First-principles data

| Formula | Symmetry | Theory | n | Optical birefringence | expt. |
|---|---|---|---|---|---|
| PbO | P4/nmm | r2SCAN, of the electrons alone, at long wavelengths | 2.356 | 0.082 | refractive index = 2.61 (litharge), size of the birefringence = 0.13 (litharge, at 671 nm, ordinary minus extraordinary index, Li light) |
| K2HfO3 | Cmcm | r2SCAN, of the electrons alone, at long wavelengths | 1.693 | 0.097 | - |